Computed values

Q: What does r²SCAN give for Gd-doped wurtzite Al₀.₇₅Sc₀.₂₅N with Gd on 16.7% of cation sites (stress-free, one quasi-random Al28Sc12Gd8N48 cell)?
A: The static k value perpendicular to the c-axis at fixed strain is 10.60 and the low-frequency dielectric constant for E ∥ c, clamped cell is 14.34.

Q: What does LC-ωPBE-D3(BJ)/SMD//B3LYP-D4 give for water attack facilitated by H₃PO₄(aq) on the SiN_x model cluster SiH(OH)₂-NHSiH₃ with rupture of the Si–N bond (3 further explicit waters, etchant at 1 mol/L, associative path) (remark: this method missed its lab check; the change with temperature is unreliable; ωB97M-V's Si-N barriers are far below those from measured etch rates)?
A: The per-bond log10 TST rate (rate in s⁻¹) for 1 M etchant at T = 80 °C is 4.4 and the per-bond log10 TST rate (rate in s⁻¹) for 1 M etchant at T = 160 °C is 4.0.

Q: What does B3LYP-D4/C-PCM give for the third intermediate in the aqueous cleavage of the Ta-O bond of TaO(OH)2-OTaO(OH)2 (a cluster model of Ta2O5) by HO2⁻ (keeping its O-O bond) (3 further explicit waters, etchant at 1 mol/L, a path on which the metal first binds the new group; at this point: with the bond whole and a new group other than water on the metal)?
A: The distance between the central Ta and the leaving O is 2.214 Å.

Q: What does DD-PBE0 give for interstitial O in amorphous InGaZnO4 of low density (5.53 g/cm³) (remark: a learned potential made the glass; not checked against measurements, and a related check on crystals missed)?
A: The standard deviation of the ε(0/-2) transition level across defect sites is 0.27 eV and the standard deviation across defect sites of the 0/-2 thermodynamic transition level measured from the valence band edge is 0.33 eV.

Q: What does unimolecular rate theory on ωB97M-V//PBE0-D3(BJ) give for gaseous Al(MeCp)I2 (10 Pa in 100 Pa of N2) (remark: this method missed its lab check on main-group rates)?
A: The decadic logarithm of the maximum total rate coefficient for single-step unimolecular decomposition in s⁻¹ at 100 °C is -18.3, the decadic logarithm of the maximum total rate coefficient for single-step unimolecular decomposition in s⁻¹ at 200 °C is -11.7, the decadic logarithm of the maximum total rate coefficient for single-step unimolecular decomposition in s⁻¹ at 300 °C is -7.4, the decadic logarithm of the maximum total rate coefficient for single-step unimolecular decomposition in s⁻¹ at 400 °C is -4.4 and the lower bound on the temperature at which the total one-step unimolecular decomposition rate reaches 0.01 s⁻¹ is 495 °C.

Q: What does HSE06-D3(BJ)//r²SCAN+rVV10 with a CCSD(T) cluster correction give for the etch step (*Si)2(*SiH)SiH + F(g) → (*Si)2(*SiH)Si• + HF(g) (F• taking H) on Si(100)(2×1)-H, one H atop each dimer atom (1.18 nm² cell) (remark: not checked against measurements)?
A: The reaction energy ΔE = E(separated products) − E(separated reactants) is -2.47 eV, the energy of the adsorbed product state with respect to the separated reactants is -2.56 eV and the energy of the desorbed gaseous product relative to its adsorbed state is 0.09 eV.

Q: What does r²SCAN on r²SCAN+rVV10 geometries give for a surface F atom (bonded to Si, and to Zr of the adsorbate; level with the adsorbate-free surface's top heavy atom) beside intact adsorbed ZrCl4 on low-cristobalite SiO₂(101) with surface fluorine at an areal density of 4.9 nm⁻² (coverage 0.61 per nm²)?
A: The ground-state Bader charge of F is -0.85 e and the Bader charge on F in the core-hole state, including the charge of the hole is -0.04 e.

Q: What does transition-state theory on optB88-vdW//r²SCAN+rVV10 give for the reaction Mo(cht)(CO)3 → Mo(cht)(CO)2* + CO (Mo(cht)(CO)3 = tricarbonyl(cycloheptatriene)molybdenum) at a full inhibitor layer of ethanol (bound by EtOH + OH* → C2H5O* + H2O; 5.4 per nm²), less one molecule per cell, on a-Al₂O₃ with a surface OH coverage of 7.2 per nm² (1.11 nm² cell, gas at 10 Pa) (remark: not checked against measurements; a spectator ligand has slipped on or left its metal; from a constrained structure, not a true saddle; one patch of a glass that a learned potential made; the separated products may be too high; the slab has a lower form; with estimated vibrations)?
A: The common logarithm of the net per-site reaction rate in s⁻¹ at 150 °C, competition from other reactions ignored is -29.3, the common logarithm of the net per-site reaction rate in s⁻¹ at 250 °C, competition from other reactions ignored is -24.1 and the common logarithm of the net per-site reaction rate in s⁻¹ at 350 °C, competition from other reactions ignored is -20.6.

Task: estimate the LDA on r²SCAN+rVV10 geometries result for a slab model of the orthorhombic Pca21 Hf₀.₅Zr₀.₅O₂ (011) surface (free-standing, 8 cation layers) (polar axis c, Hf and Zr in alternate planes, with 2 H2O taken up on each face and 1 × (H⁺ taken off on the positive face and H⁺ added on the negative face) per 37 Å² cell) (remark: not checked against measurements; sensitive to the arrangement of H).
Answer: electron potential energy in vacuum outside the positive polar surface minus that outside the negative one 1.20 eV

Q: What does ωB97X-D3(BJ) give for the transition state of the gas-phase ligand exchange Ir(acac)(cod) + BH3 → IrH(cod) + BH2OC(CH3)(CHC(CH3)(O)) (singlet path, step 2 of 2; acac: acetylacetonate, cod: 1,5-cyclooctadiene)?
A: The B–O distance (bond formed in the reaction) is 1.49 Å and the Mayer bond order of the B–O bond formed in the reaction is 0.84.

Task: estimate the r²SCAN-D4/SMD//B3LYP-D4 result for HF-induced Si–C bond rupture in Si(CH₂SiH₃)₂(OH)-CH₂SiH₃ (a molecular model of SiC or SiCO) in aqueous media (3 further explicit waters, etchant at 1 mol/L, an alternative to the lowest path found, associative path) (remark: this method missed its lab check).
Answer: free energy of activation ΔG_act (25 °C, max. rise from reactants or any prior minimum) 152.9 kJ/mol

Task: estimate the harmonic transition-state theory on optB88-vdW//rev-vdW-DF2 result for the reaction TaCp(CO)4* → TaCp(CO)3* + CO* on Si-terminated TaSi2(10-12) (remark: the same calculation in rev-vdW-DF2 missed its lab check on barriers; no saddle, and the path may rise further).
Answer: log10 of the reaction probability per gas-surface collision at 300 °C -0.4